Computed values

transition-state theory on optB88-vdW//r²SCAN+rVV10 run on methyl-terminated amorphous SiO2 with residual OH (2.8 Si-CH3 and 1.4 OH per nm²), a model of SiOCH, reaction O-H* + HfCl4 → O-HfCl3* + HCl at a full inhibitor layer of bis(dimethylamino)dimethylsilane (bound by SiMe2(NMe2)2 + H* → SiC4H12N* + C2H7N; 0.7 per nm²), 1.45 nm² supercell, gas pressure 10 Pa (remark: not checked against measurements; one patch of a glass that a learned potential made; the slab may have a lower form; with estimated vibrations) finished: activation energy of the reaction from the adsorbed state, from the local Arrhenius slope at 250 °C = 0.58 eV, log10 of the first-order rate constant for reaction of the adsorbed species, in s⁻¹, at 250 °C = 7.0, log10 of the rate constant of the reverse reaction in s⁻¹ at 250 °C = 8.9, −kB d ln k_des/d(1/T) of the gaseous product at 250 °C = 0.29 eV, log10(k_des/s⁻¹) of the gaseous product at 250 °C = 11.1, lg of the reactive collision probability at the surface at 250 °C = -4.2
transition-state theory on HSE06-D3(BJ)//r²SCAN+rVV10 run on amorphous Si3N4 with 4.3 NH2 and 4.3 NH per nm², reaction N-H* + HfCl4 → N-HfCl3* + HCl at a full inhibitor layer of CF3COOH (bound by CF3COOH + NH2* → C2O2F3* + NH3; 3.4 per nm²), less one molecule per cell,, 1.16 nm² cell, gas at 10 Pa (remark: not checked against measurements; its edge-sharing tetrahedra may be unusually reactive; one patch of a glass that a learned potential made; the slab has a lower form; with estimated vibrations) finished: activation energy of the reaction from the adsorbed state, from the local Arrhenius slope at 250 °C = 0.95 eV, log10 of the first-order rate constant for reaction of the adsorbed species, in s⁻¹, at 250 °C = 4.0, log10 of the rate constant of the reverse reaction in s⁻¹ at 250 °C = 10.7, lg of the reactive collision probability at the surface at 250 °C = -3.8